DFT results

According to rev-vdW-DF2, the surface reaction MoOF2_ads → MoF2_ads + O_ads on single-crystal Mo(321) has a Mo-O distance in the transition state (breaking bond) of 3.17 Å, a magnitude of the transition state's imaginary frequency (rigid slab) of 117 cm-1, a net Bader charge on the adsorbate in the transition state of -1.69 e and a zero-point correction to the forward barrier of -0.02 eV.